aqueous half-reaction [Pt(OH)4(H2O)2] + 2 H⁺ + 2 e⁻ ⇌ [Pt(OH)2(H2O)2] + 2 H2O
functional: r²SCAN-D4/SMD//B3LYP-D4 with 12 explicit outer waters
remark: the method's mean absolute error on like measurements is 0.30 V
standard electrode potential vs SHE: 0.64 V

aqueous half-reaction [Fe(OH)2(H2O)4]⁺ + e⁻ ⇌ [Fe(OH)2(H2O)3] + H2O
functional: r²SCAN-D4/SMD//B3LYP-D4 with no outer waters and a literature proton hydration energy
remark: the same calculation in ωB97M-V/SMD missed its lab check; the method's mean absolute error on like measurements is 0.26 V
standard electrode potential vs SHE: -0.32 V

aqueous half-reaction [Cu(C2H3N)(H2O)5]²⁺ + e⁻ ⇌ [Cu(C2H3N)(H2O)3]⁺ + 2 H2O, ligand, in any protonation state: acetonitrile
functional: r²SCAN-D4/SMD//B3LYP-D4 with no outer waters and a literature proton hydration energy
remark: the same calculation in ωB97M-V/SMD missed its lab check; the method's mean absolute error on like measurements is 0.26 V
standard electrode potential vs SHE: 0.76 V

aqueous half-reaction [Te(OH)6] + 2 H⁺ + 2 e⁻ ⇌ [TeO(OH)2(H2O)2] + H2O
functional: ωB97M-V/SMD//B3LYP-D4 with 12 explicit outer waters
remark: the method's mean absolute error on like measurements is 0.19 V
standard electrode potential vs SHE: 0.92 V